DFT results

amorphous SiO2 film surface with an areal OH density of 4.1/nm², trimethylaluminium adsorbed on a full inhibitor layer of bis(dimethylamino)dimethylsilane (bound by SiMe2(NMe2)2 + H* → SiC4H12N* + C2H7N; 2.1 per nm²), less one molecule per cell,, 1.45 nm² surface unit cell, gas-phase pressure of 10 Pa / transition-state theory on r²SCAN+rVV10 (remark: not checked against measurements; one patch of a glass that a learned potential made; the reference layer relaxed to a lower form; the slab has a lower form; with estimated vibrations) / log10(θ) at adsorption-desorption equilibrium for the intact molecule, 250 °C, reactions ignored: -2.3